- clean Ru(0001) surface, reaction [C4H7O]* + Hf(NEtMe)4 → NEtMe* + [C4H7O]Hf(NEtMe)3* (Hf(NEtMe)4 = tetrakis(ethylmethylamido)hafnium) at a full inhibitor layer of butanal (bound by butanal → C4H7O* + ½ H2; 3.8 per nm²), less one molecule per cell,, surface cell area 1.57 nm²: optB88-vdW//r2SCAN+rVV10 (remark: not checked against measurements) E_TS relative to the separated reactants -0.17 eV, E_a from the adsorbed state 1.19 eV, ΔE_rxn (separated reactants → adsorbed products) -1.48 eV
- C dangling bond back-bonded to three Si atoms near the interface of SiO2 on the polar (0001) and (000-1) faces of 4H-SiC, 0.8 Å into the 4H-SiC from interface 2, the C face, (000-1), of 4H-SiC against SiO2, total charge 0, reaction: C• + H2 → C-H + H: RPBE (remark: one path at one site in one model; the H2 is bound to the site; the released atom ends up bonded, not free; no saddle lies above both ends; the same calculation in HSE06 missed its lab check) energy of the transition state relative to the final state 0.91 eV
- gas-phase reaction GaCl2(OiPr) → GaHCl2 + Me2CO: ωB97M(2)//PBE0-D3(BJ) (remark: not checked against measurements) enthalpy of activation at 298 K (one step) 120.7 kJ mol⁻¹
- As dangling bond (backed by one Al, one Ga and one In) with added Cl near the interface of Al2O3 on As-terminated In0.5Ga0.5As(001), interface 2: In0.5Ga0.5As(001)/Al2O3, lower In0.5Ga0.5As face, As termination, 0.8 Å into In0.5Ga0.5As: DFT (r2SCAN) (remark: one site in one model; the defect moves or rebonds away from this site; the site was built around H, so may be tight; a lower structure may be missing; the passivant doesn't stay bonded at the defect; includes a wider rearrangement of the stack; not checked against measurements) energy change upon passivation, with atoms supplied by or released as Cl2 molecules and the Fermi energy at the center of the In0.5Ga0.5As bandgap (negative when exothermic) -1.70 eV, passivation reaction energy (negative if exothermic) from HCl, releasing 1/2 H2 (Fermi level at mid-gap of In0.5Ga0.5As) -0.73 eV
- InGaZnO4 (amorphous, quench rate = 270 K/ps), In atom (bonded to 6 O; 3.94 Å from the defect) at an O vacancy (charge +2; the missing O was bonded to 1 In, 1 Ga and 2 Zn; nearest metals In at 2.2 Å, Ga at 2.4 Å, Zn at 2.4 Å, Zn at 2.5 Å and In at 3.6 Å): DFT (r2SCAN) (remark: such values missed their lab check, which had only other elements; a learned potential made the glass) ¹¹⁵In nuclear quadrupole coupling constant (C_Q) 258 MHz, EFG asymmetry parameter η 0.21
- Cu (Fm-3m), adsorbed atomic F on the (100) surface, unreconstructed, with the step along [011], on the vicinal (9 -1 1) surface with terraces 11.4 Å wide, one F per 7.6 Å of step, with F in the terrace's middle, bonded to 4 Cu of the terrace: r2SCAN+rVV10 on rescaled PBEsol geometries (remark: not checked against measurements) E − E(most stable terrace site) 0.00 eV
- rocksalt-structured AlN with substitutional Y at a cation fraction of 4.17%, fully relaxed, single Al46Y2N48 SQS: HSE06 on r2SCAN+rVV10 geometries (remark: this method missed its lab check) computed E_gap (counting any defect levels) 5.27 eV
- Mo (Im-3m, No. 229), Mn_Mo at the 71° mixed 1/2⟨111⟩ dislocation, b = 1/2⟨111⟩, ξ ∥ ⟨111⟩, (110) glide plane, defect repeated periodically every 8.1 Å along the line: r2SCAN on PBEsol geometries (remark: this method missed its lab check in other metals; relaxed with another moment than this method's) defect–dislocation interaction energy, with attraction counted as positive 0.58 eV
- a free-standing (011) film of 8 cation layers cut from polar orthorhombic (Pca21) Hf0.5Zr0.5O2, polar axis c, Hf and Zr in alternate planes, with 3 × (O replaced by NH) on each face per 37 Å² cell: LDA on r2SCAN+rVV10 geometries (remark: not checked against measurements; includes the effect of the field from its faces' net charge; it may have no barrier to the lower form; rough, as the bare film leaves this phase; only metastable) substitution energy relative to the clean slab, per O replaced by NH, with NH3 as reactant and H2O as by-product (negative if exothermic) 1.214 eV
- diamond cubic Si, complex of an aluminum substitutional and a boron substitutional (Al_Si–B_Si), charge -1, spin 1/2, about C3v symmetry, nucleus: Si with 4 Si at 2.36 to 2.37 Å, 6.11 Å from the atom with the most spin, mean of 3 alike: PBEsol on HSE06 geometries (remark: probably depends on the cell's size; the isotropic part lacks core polarization) ²⁹Si Fermi contact term -2.66 MHz, ²⁹Si anisotropic HFCC A_aniso (A∥ = A_iso + 2A_aniso) -2.34 MHz
- bilayer of MoSSe (Se-Mo-S from the bottom) on MoSe2 midway between AbA BaB and AbA CbC stacking, bottom-up stacking notation, uppercase anions, strained into a commensurate 1×1 cell: rev-vdW-DF2 (remark: not checked against measurements; sensitive to the choice of valence shells) total energy minus that of the AbA BaB stacking sequence 26.30 meV per unit cell, interlayer spacing d (between the facing atomic planes) 3.331 angstrom
- interstitial hydrogen near the interface between amorphous HfO2 and the underlying amorphous InGaZnO4, 1.0 Å from interface 2 in a-InGaZnO4, bonded to 1 O for q = +1 and to 1 Hf + 2 Zn for q = -1: HISS (remark: one site in one model; one charge is only metastable; the same calculation in HSE06 missed its lab check) thermodynamic charge-state transition energy (+1/-1) measured from the valence band top of amorphous InGaZnO4 4.65 eV
- amorphous InGaZnO_x (In/Ga/Zn molar ratio 1/3/6), Ga atom (neighbours O at 1.85, 1.87 and 1.91 Å; H at 1.85 Å; nearest metal Ga at 2.72 Å; 1.8 Å from the defect) at an O vacancy holding one H (charge 0; as H on metal; the missing O was bonded to 1 Ga and 3 Zn; nearest metals Ga at 1.8 Å, Zn at 1.9 Å, Zn at 2.4 Å, Zn at 2.7 Å and Ga at 2.9 Å): HSE06 on r2SCAN geometries (remark: a learned potential made the glass; it may ionize in a larger cell; this form is never the stable one in HSE06) site-projected s spin magnetisation (PAW sphere) 0.056 electrons, α minus β p-electron population in the atom's PAW sphere 0.044 electrons, d contribution to the atomic spin moment inside the PAW sphere 0.011 electrons
- gaseous GeMeBr, name: bromo(methyl)germanium: ωB97X-D3(BJ) Hirshfeld partial charge on germanium 0.30 e, Hirshfeld fragment charge of the CH3 ligand -0.11 e, Hirshfeld partial charge on bromine -0.19 e
- amorphous Ta2O5 surface bearing 4.7 OH groups per nm², MoO2Cl2 adsorbed on a full inhibitor layer of ethanol (bound by EtOH + OH* → C2H5O* + H2O; 4.7 per nm²), less one molecule per cell,, surface cell area 1.27 nm²: transition-state theory on r2SCAN+rVV10 (remark: not checked against measurements; one patch of a glass that a learned potential made; the slab has a lower form; with estimated vibrations) k_B T² d ln k_des/dT for molecular desorption at 400 °C 1.20 eV, log10 of the pre-exponential for desorption of the adsorbed molecule without reaction, in s⁻¹, at 400 °C 18.8, log10 of the rate coefficient for molecular desorption in s⁻¹ at 250 °C 7.3, log10 of the rate coefficient for molecular desorption in s⁻¹ at 400 °C 9.9, log10 of the rate coefficient for molecular desorption in s⁻¹ at 550 °C 11.5
- gaseous CHClBr⁻, singlet, anion of: bromochloromethyl radical: ωB97X-D3(BJ) harmonic frequency ω_1 (of 6 modes, lowest first) 195 cm-1, harmonic frequency ω_2 (of 6 modes, lowest first) 452 cm-1, harmonic frequency ω_3 (of 6 modes, lowest first) 546 cm-1, harmonic frequency ω_4 (of 6 modes, lowest first) 1017 cm-1, harmonic frequency ω_5 (of 6 modes, lowest first) 1204 cm-1, harmonic frequency ω_6 (of 6 modes, lowest first) 2996 cm-1